- Mg1 Mn2 Ti4 (I4/mmm): r2SCAN calculated energy band gap 0.0 eV
- Cs1 Na7 S20 (P2_1/c): HSE06 calculated energy band gap 2.8 eV